{"formula": "WIr₂Co", "sg": "Ama2", "xc": "HSE06 hybrid DFT", "density of states within about 0.2 eV of the Fermi energy [states/eV per atom]": 0.534}
{"formula": "YAl", "sg": "Cmcm", "xc": "TM", "density of states within about 0.2 eV of the Fermi energy [states/eV per atom]": 1.138, "Fermi-surface average of v_F [10⁵ m/s]": 2.737}
{"formula": "YFeIn", "sg": "C2/m", "case": "under 2 GPa", "xc": "r2SCAN meta-GGA", "density of states within about 0.2 eV of the Fermi energy [states/eV per atom]": 0.689, "DOS spin polarization near E_F [%]": -15.50, "maximum local spin moment [μB]": 1.589}
{"formula": "V₂CrS₄Se₂", "sg": "P3m1", "xc": "DFT-LDA", "remark": "doubtful: the smearing may have much effect on the result", "density of states within about 0.2 eV of the Fermi energy [states/eV per atom]": 0.778, "maximum local spin moment [μB]": 0.001}
{"formula": "Sr₂Ni₆Sn", "sg": "C2/m", "case": "-0.5% [100] uniaxial strain", "xc": "DFT (PBEsol)", "density of states within about 0.2 eV of the Fermi energy [states/eV per atom]": 0.864, "energy relative to the unstrained structure [meV per atom]": 0.069, "uniaxial stress (tension positive) [GPa]": -0.366}
{"formula": "VCo₃B₂", "sg": "P6/mmm", "xc": "r2SCAN meta-GGA", "density of states within about 0.2 eV of the Fermi energy [states/eV per atom]": 0.712}
{"formula": "Y₄FeRuCo₂", "sg": "Pm", "case": "ε_biax = +0.75% in the (010) plane", "xc": "HSE06 hybrid DFT", "remark": "doubtful: the cell isn't fully relaxed", "density of states within about 0.2 eV of the Fermi energy [states/eV per atom]": 0.629, "DOS spin polarization near E_F [%]": -13.70, "maximum local spin moment [μB]": 3.059, "energy relative to the unstrained structure [meV per atom]": -3.356, "mean in-plane stress σ_∥ (positive = tensile) [GPa]": 0.164}
{"formula": "VRh", "sg": "P4/mmm", "case": "at 6 GPa", "xc": "HSE06 hybrid DFT", "density of states within about 0.2 eV of the Fermi energy [states/eV per atom]": 0.755, "Fermi-surface average of v_F [10⁵ m/s]": 6.126}
{"formula": "TaCo", "sg": "P4/mmm", "case": "cell parameters taken from TaPd", "xc": "r2SCAN meta-GGA", "density of states within about 0.2 eV of the Fermi energy [states/eV per atom]": 1.011, "Fermi-surface average of v_F [10⁵ m/s]": 4.205, "DOS spin polarization near E_F [%]": -17.65, "C11 [GPa]": 163.6, "C12 [GPa]": 90.26, "C13 [GPa]": 213.4}
{"formula": "D022 NbAl₃", "case": "ε_biax = +1% in the (110) plane", "xc": "HSE06 hybrid DFT", "density of states within about 0.2 eV of the Fermi energy [states/eV per atom]": 0.120, "energy relative to the unstrained structure [meV per atom]": 3.375, "mean in-plane stress σ_∥ (positive = tensile) [GPa]": 3.364}
{"formula": "V₄Nb₅", "sg": "I4/mmm", "xc": "GAM", "density of states within about 0.2 eV of the Fermi energy [states/eV per atom]": 1.583}
{"formula": "CeIrSn₃", "sg": "I4mm", "case": "cell parameters taken from CeIrGe₃", "xc": "HSE06 hybrid DFT", "density of states within about 0.2 eV of the Fermi energy [states/eV per atom]": 0.231, "DOS spin polarization near E_F [%]": -1.67, "maximum local spin moment [μB]": 0.987}
{"formula": "Zr2IrCo3", "sg": "R-3m", "xc": "LDA (VWN)", "density of states within about 0.2 eV of the Fermi energy [states/eV per atom]": 1.191}
{"formula": "Nb₂TiN₃", "sg": "Immm", "xc": "r2SCAN meta-GGA", "density of states within about 0.2 eV of the Fermi energy [states/eV per atom]": 0.418}
{"formula": "TaCuAl", "sg": "Imma", "xc": "DFT (PBEsol)", "remark": "doubtful: two programs disagree under PBEsol", "density of states within about 0.2 eV of the Fermi energy [states/eV per atom]": 0.522}
{"formula": "Ti₄AgAl₅", "sg": "P4/mmm", "xc": "DFT-LDA", "density of states within about 0.2 eV of the Fermi energy [states/eV per atom]": 0.763}
{"formula": "TiCo₂Al₂", "sg": "R3m", "case": "-3% uniaxial deformation along [0001], cell otherwise fixed", "xc": "r2SCAN meta-GGA", "density of states within about 0.2 eV of the Fermi energy [states/eV per atom]": 0.801, "DOS spin polarization near E_F [%]": -37.53, "maximum local spin moment [μB]": 0.987}
{"formula": "LuScP₂", "sg": "R-3m", "xc": "DFT (PBEsol)", "density of states within about 0.2 eV of the Fermi energy [states/eV per atom]": 0.129}
{"formula": "Zr3Pt3Al2Ga", "sg": "Amm2", "xc": "DFT (PBEsol)", "density of states within about 0.2 eV of the Fermi energy [states/eV per atom]": 0.332}
{"formula": "IrSn", "sg": "Pm-3m", "xc": "optB88-vdW", "density of states within about 0.2 eV of the Fermi energy [states/eV per atom]": 1.078, "Fermi-surface average of v_F [10⁵ m/s]": 3.905}
{"formula": "Al₄Bi₂SeS", "sg": "I-4m2", "xc": "r2SCAN+D3(BJ)", "density of states within about 0.2 eV of the Fermi energy [states/eV per atom]": 0.265}
{"formula": "Co₂AuCu₂In", "sg": "P3m1", "case": "under 16 GPa", "xc": "DFT-LDA", "density of states within about 0.2 eV of the Fermi energy [states/eV per atom]": 1.059, "DOS spin polarization near E_F [%]": -48.42, "maximum local spin moment [μB]": 0.696}
{"formula": "Zr₃Pd₅", "sg": "P4/mmm", "xc": "r2SCAN meta-GGA", "density of states within about 0.2 eV of the Fermi energy [states/eV per atom]": 0.500}
{"formula": "Ba₂CaN₂", "sg": "I4/mmm", "xc": "optB88-vdW", "density of states within about 0.2 eV of the Fermi energy [states/eV per atom]": 0.921}